Computed values

crystal, space group, case, method, result, measured
tetragonal Ru2NiAl3, P4/mmm, -, r2SCAN, calculated density 7.378 g/cm^3; mean NN distance 2.541 Å; lattice constant a 2.977 Å; lattice constant c 8.682 Å; average Ni-site bond length (8 nearest neighbors) 2.545 Å, -
rock-salt CdS, Fm-3m, +3% uniaxial strain along [001], HSE06, calculated density 5.838 g/cm^3; mean NN distance 2.705 Å; distance from sulfur to the closest atom in its first coordination shell 2.705 Å; maximum first-shell S–neighbour separation r_max 2.808 Å; average transverse strain -0.798 %, unstrained CdS (P63mc): density = 4.82 g/cm³ (300 K)
Cu2HgIn2Se4S, Cm, -, r2SCAN, calculated density 6.071 g/cm^3; mean NN distance 2.433 Å; lattice constant a 21.52 Å; b lattice parameter 4.115 Å; lattice constant c 5.805 Å; cell angle beta (conventional cell) 105.5 degrees, -
tetragonal Ba2MnZn2Sb2O2, I4/mmm, -, r2SCAN, calculated density 6.308 g/cm^3; mean NN distance 2.549 Å; lattice constant a 4.348 Å; average Sb-site bond length (4 nearest neighbors) 2.716 Å, -